Calculated properties

Within B2GP-PLYP-D3(BJ)//ωB97X-D3(BJ), the gas-phase dissociative ionization e⁻ + PtCl2(tmeda) → PtCl2⁺ + tmeda + 2 e⁻ (tmeda: tetramethylethylenediamine) (remark: not checked against measurements) is found to have a thermochemical threshold E<sub>th</sub>(0 K) of 14.11 eV.
one Se atom on free-standing graphene with a four-atom hole (one C and its three neighbours) (at the transition state for passing through) was studied in r²SCAN+rVV10 (remark: bonds of the sheet break open), where its net magnetic moment equals 0.00 Bohr magnetons.
Within G0W0@ωB97X-D3(BJ)//ωB97X-D3(BJ), gaseous MoI5 (name: molybdenum pentaiodide) (remark: not checked against measurements) is found to have a BE of occupied level 13 (levels counted from the highest, degeneracies grouped) of 12.4 eV, a BE of occupied level 14 (levels counted from the highest, degeneracies grouped) of 12.4 eV, a BE of occupied level 15 (levels counted from the highest, degeneracies grouped) of 20.7 eV, a BE of occupied level 16 (levels counted from the highest, degeneracies grouped) of 21.4 eV and a BE of occupied level 17 (levels counted from the highest, degeneracies grouped) of 21.9 eV.
The reaction NMe2* + H* → HNMe2 (ligand's removal by adsorbed hydrogen; following HNMe2 → NMe2* + H*) on clean Co(0001) (A = 0.84 nm² per surface cell) was studied in rev-vdW-DF2//r²SCAN+rVV10 (remark: not checked against measurements), where its ΔE‡ equals 1.10 eV, its reverse barrier from the adsorbed products equals 1.15 eV and its energetic span δE, max(E<sub>j</sub> − E<sub>i</sub>) with state j after state i, desorption included equals 1.10 eV.